Calculations on a (11-20)-oriented surface of Ga2PSb (#156) (t_film = 4.1 Å) with PBE (remark: doubtful: it includes the strain energy of another functional's geometry) yield a γ_surf of 0.36 J/m^2.
Calculations on the (0001) surface of hcp Ag (P63/mmc) (4.8 Å film) with PET-MAD-S 1.6 (machine-learned potential) yield a γ_surf of 0.90 J/m^2. Measurements on Ag (Fm-3m) find a mean surface energy of 1.14 J/m².
With LDA, we obtain for a (110)-oriented surface of rock-salt tin telluride (t_film = 6.8 Å) (remark: doubtful: it includes the strain energy of another functional's geometry) a γ_surf of 0.62 J/m^2.
With PET-OMat-S (machine-learned potential), we obtain for a (100)-oriented surface of khatyrkite (Al2Cu) (t_film = 15.2 Å) a γ_surf of 1.23 J/m^2.
Calculations on a (001)-oriented surface of InBi (indium bismuthide) (#129) (t_film = 14.6 Å) with PBE yield a γ_surf of 0.21 J/m^2.
With PBE, we obtain for a (11-20)-oriented surface of InBAsBi (#160) (t_film = 8.3 Å) a γ_surf of 0.33 J/m^2.
With r²SCAN, we obtain for the (111) surface of L12 LaPd3 (Pm-3m) (9.8 Å film) a γ_surf of 1.21 J/m^2.
Calculations on a (11-20)-oriented surface of InAl2AsSb2 (#156) (t_film = 4.4 Å) with r²SCAN (remark: doubtful: it includes the strain energy of another functional's geometry) yield a γ_surf of 0.44 J/m^2.
Calculations on a (010)-oriented surface of TaW3Ag (#8) (t_film = 6.8 Å) with r²SCAN (remark: doubtful: it includes the strain energy of another functional's geometry) yield a γ_surf of 2.69 J/m^2.
Calculations on a (111)-oriented surface of AuBi2 (#225) (t_film = 16.4 Å) with MACE-MPA-0 (machine-learned potential) yield a γ_surf of 0.31 J/m^2.
Calculations on a (0001)-oriented surface of alpha-quartz silica (t_film = 5.5 Å) with PBEsol (remark: doubtful: it includes the strain energy of another functional's geometry) yield a γ_surf of 2.34 J/m^2. When SiO2 (quartz, P3121) is measured, the mean surface energy is 0.78 J/m² (powder).
Calculations on a (11-20)-oriented surface of NbW2CN2 (#187) (t_film = 4.3 Å) with PBE (remark: doubtful: it includes the strain energy of another functional's geometry) yield a γ_surf of 3.12 J/m^2.